Computed values

HSE06 predicts that the (001) face of scheelite rubidium perrhenate (6.5 Å film) has an electron affinity of 2.6 eV.
MS-B86bl predicts that a neutral missing Cu atom (site 1 of 2) in Ti<sub>5</sub>Cu<sub>3</sub> (space group P4/mmm, No. 123) (32-atom cell, Cu-rich) (remark: doubtful: it includes the strain energy of another functional's geometry) has a defect formation energy of 1.5 eV.
PBEsol gives a (110) film of Ti3WRu2 (about 9 Å thick, with Co for the outermost Ru) a work function of 4.4 eV.
vdW-DF-cx gives the (10-10) face of Pt<sub>2</sub>Pd<sub>7</sub> (space group P-62m, No. 189) (13.1 Å film) a density of states within about 0.2 eV of the Fermi level of 2.097 states/eV per atom.